Crystal  Symmetry  System  Theory  Remark  Surface energy [J/m²]  observed
(112̄0)-oriented CoPdNi surface  P3m1  thickness t = 6.6 Å  GGA-PBE  -  1.74  -
(010)-oriented In₃Al₂P₂As₃ surface  Cm  thickness t = 6.2 Å  GGA-PBEsol  -  0.74  -
(010)-oriented FeNiB₂ surface  Pmc2₁  thickness t = 11.7 Å  GGA-PBEsol  doubtful  3.16  -
(001)-oriented B20 RuGe surface  P2₁3  thickness t = 7.2 Å  GGA-PBE  -  1.63  -
(112̄0)-oriented Ca₂SbBr surface  P6̄m2  thickness t = 5.3 Å  PET-OMat-S (machine-learned potential)  -  0.26  -
(001)-oriented diiron silicide surface  I4/mmm  thickness t = 8.8 Å  r²SCAN  doubtful: it includes the strain energy of another functional's geometry  2.34  -
(112̄0)-oriented Tl₂VCS surface  P6̄m2  thickness t = 3.5 Å  r²SCAN  doubtful: it includes the strain energy of another functional's geometry  0.62  -
(010)-oriented silicon dioxide surface  Cc  thickness t = 13.2 Å  MACE-MPA-0 (machine-learned potential)  -  1.69  SiO2 (phase not stated): mean surface energy = 0.287 J/m² (surface free energy in vacuo)
Ru2Rh  C2/c  (001) surface, 6.4 Å film  GGA-PBEsol  doubtful: it includes the strain energy of another functional's geometry  2.85  -
(010)-oriented osmium diselenide surface  Pnnm  thickness t = 8.9 Å  GGA-PBEsol  -  1.41  -
(101̄0)-oriented HfReSi surface  P6̄2m  thickness t = 6.0 Å  r²SCAN  -  2.98  -
(110)-oriented AgCuAl₂ surface  P4mm  thickness t = 7.9 Å  LDA  doubtful: it includes the strain energy of another functional's geometry  1.29  -
ZrTiGeSi3  C2  (100) surface, 6.5 Å film  GGA-PBE  doubtful: it includes the strain energy of another functional's geometry  1.64  -
RuIn3  P42/mnm  (001) surface, 10.9 Å film  GGA-PBEsol  -  1.50  -
(010)-oriented CdHgZnTe₃ surface  Imm2  thickness t = 4.6 Å  MACE-MPA-0 (machine-learned potential)  -  0.12  -
chalcopyrite MgSiN2  I-42d  (110) surface, 4.9 Å film  PET-OMat-S+D3(BJ) (machine-learned potential)  -  2.50  -
Zr2TiN3  I4/mmm  (110) surface, 6.8 Å film  PET-OMat-S (machine-learned potential)  -  1.10  -
(110)-oriented full-Heusler MnRh₂Ge surface  -  thickness t = 8.5 Å  GGA-PBEsol  -  1.63  -
(100)-oriented InGaTe₅ surface  I4̄  thickness t = 15.9 Å  GGA-PBE  doubtful: it includes the strain energy of another functional's geometry  0.14  -
(112̄0)-oriented CuPt-ordered InGaAs₂ surface  -  thickness t = 6.3 Å  PET-OMAD-S (machine-learned potential)  -  0.56  -
zinc-blende AlP  F-43m  (110) surface, 11.6 Å film  LDA  doubtful: it includes the strain energy of another functional's geometry  1.08  -
(010)-oriented Cd₃HgZnTe₅ surface  Cm  thickness t = 6.8 Å  PBE+D3(BJ)  doubtful: it includes the strain energy of another functional's geometry  0.38  -
(110)-oriented zinc(II) selenide surface  -  thickness t = 18.3 Å  PET-OMat-S (machine-learned potential)  -  0.30  surface energy = 0.6 J/m² ((110) face, fracture energy, fracture experiments)
IrSn2  Fm-3m  (111) surface, 11.0 Å film  GGA-PBEsol  -  0.88  -